Calculated properties

Task: estimate the Boltzmann equation in r2SCAN+rVV10 result for Rb3KGa4O8 (space group No. 19) (temperature: 200).
Answer: direction-averaged lattice contribution to the thermal conductivity at 200 K from Boltzmann transport theory at the r2SCAN level 1.23 W/mK, average relative linewidth ⟨Γ/ω⟩ at 200 K from the r2SCAN phonon Boltzmann equation 3.66 % and wave-like tunneling fraction of the lattice thermal conductivity at 200 K from the Boltzmann transport equation with r2SCAN 46.72 %